Calculated properties

formula	space group	system	theory	result
Hf5TiC2N4	P-3m1	neutral Ti-on-Hf antisite (site 2 of 3), 36-atom cell	r²SCAN+SOC	mean density of states in a window of roughly ±0.4 eV centred on EF 0.271 states/eV per atom
rocksalt indium(II) telluride	-	-	DFT (LDA)	mean density of states in a window of roughly ±0.4 eV centred on EF 0.426 states/eV per atom
Y₂Pt₄AgAl₃	P-4m2	zinc-on-aluminum substitution (Zn(Al)) (8-fold site), doped with 16.7% zinc	SCAN+rVV10	mean density of states in a window of roughly ±0.4 eV centred on EF 0.406 states/eV per atom
NbPt6In	P4/mmm	W substituting for Nb, 1 in 4	r²SCAN+SOC	mean density of states in a window of roughly ±0.4 eV centred on EF 0.458 states/eV per atom
NbIr3	Pm-3m	Cu substituting for Nb, 1 in 8	DFT-PBEsol	mean density of states in a window of roughly ±0.4 eV centred on EF 0.596 states/eV per atom
InAl₅P₄Sb₂	P3m1	-	DFT-HSE06	mean density of states in a window of roughly ±0.4 eV centred on EF 0.056 states/eV per atom
SrRh₂As₂	P2₁/c	lanthanum-on-strontium substitution (La(Sr)), site fraction 1/8	DFT-r2SCAN	mean density of states in a window of roughly ±0.4 eV centred on EF 0.434 states/eV per atom
Zr₄GaN₃	P6₃/mmc	neutral missing gallium atom (v(Ga)), supercell size: 48 atoms	DFT-r2SCAN	mean density of states in a window of roughly ±0.4 eV centred on EF 0.319 states/eV per atom
La₂Pd₄GaAl₃	C222	neutral hydrogen interstitial defect (Hᵢ), supercell size: 30 atoms	r²SCAN+SOC	mean density of states in a window of roughly ±0.4 eV centred on EF 0.576 states/eV per atom
FeCo₇	Fm-3m	neutral iron-on-cobalt antisite (Fe(Co)) (next to 12 Co), supercell size: 32 atoms	DFT-r2SCAN	mean density of states in a window of roughly ±0.4 eV centred on EF 0.677 states/eV per atom; spin polarization near the Fermi level -64.07 %; total magnetic moment per cell 62.49 μB; maximum spin magnetic moment on a single atom 2.927 μB
γ-zirconium monohydride	-	-	WC	mean density of states in a window of roughly ±0.4 eV centred on EF 0.565 states/eV per atom
Zr₂RuGe₂	P4/mbm	neutral hydrogen interstitial defect (Hᵢ), supercell size: 30 atoms	DFT (LDA)	mean density of states in a window of roughly ±0.4 eV centred on EF 0.424 states/eV per atom
Pt₂CuAl	P4/mmm	-	BEEF-vdW	mean density of states in a window of roughly ±0.4 eV centred on EF 0.222 states/eV per atom
Ir₂Pt	I4/mmm	palladium-on-platinum substitution (Pd(Pt)), site fraction 1/9	DFT-r2SCAN	mean density of states in a window of roughly ±0.4 eV centred on EF 1.156 states/eV per atom
LaSnO	P4/nmm	-	rev-vdW-DF2	mean density of states in a window of roughly ±0.4 eV centred on EF 0.272 states/eV per atom
Pd₆MgIn	Cmmm	-	DFT-HSE06	mean density of states in a window of roughly ±0.4 eV centred on EF 0.343 states/eV per atom